Simulation summary

Task: estimate the r2SCAN+rVV10 result for an aluminum-on-boron substitution in h-boron nitride.
Answer: d_min(Al–N), q = +1 1.76 angstrom, distance of the Al atom from the lattice site, charge +1 1.08 angstrom, d_min(Al–N), q = 0 1.74 angstrom, distance of the Al atom from the lattice site, charge 0 0.98 angstrom, d_min(Al–N), q = -2 1.82 angstrom and distance of the Al atom from the lattice site, charge -2 0.92 angstrom